First-principles data

1. Sb₃AsP₃I₃, 2D slab: PBEsol calculated bandgap 0.53 eV
2. InGaAl₃B₃N₈ (Pm, No. 6): PET-OMAD-S (machine-learned potential) formation energy from the elements -0.85 eV/atom
3. ZrTiSi2 (P21/m): LDA N(E) within ~0.2 eV of EF 0.293 states/eV per atom
4. Hf₂ZrMoSe₄Te₄, 2D slab: PBEsol (remark: doubtful) work function φ 4.71 eV
5. MgCd₄HgSe₄S₂ (Cm, No. 8): LAK reciprocal of the direction-averaged inverse hole effective mass 0.369 mₑ
6. LuTaS₂Se₂ (Pm, No. 6), 2D slab, 2-layer slab: r2SCAN+rVV10 cleavage energy Ecl 0.33 J m-2
7. Al₃Co, (111) thin film, approx. thickness 11 Å, In instead of the outermost Al: PBE (remark: doubtful) N(E) within ~0.2 eV of EF 0.474 states/eV per atom
8. VMoN₂ (P-6m2, No. 187), Ru_{Mo} defect, site fraction 1/8: PBEsol unit-cell edge length a 2.777 Å, c lattice constant 10.89 Å, average of the 6 shortest interatomic distances from the doping site 2.167 Å, ΔV_atom/V_atom -0.185 %